Formula & Case & Method & Remark & Vertical emission energy for radiative electron capture at charge state 0 [eV] & Vertical defect-to-conduction-band transition energy, initial charge -1 [eV] \\
\hline
baddeleyite-type hafnium(IV) oxide & nearest-neighbor H_i–Zr_Hf pair, spin-polarized, total moment 1 μB at charge state 0 and 0 μB at charge state -1, not the lowest-energy structure but a metastable one at charge state 0 & r2SCAN & one charge is never the lowest (negative U); such energies were too low in their lab check & 0.74 & 4.14 \\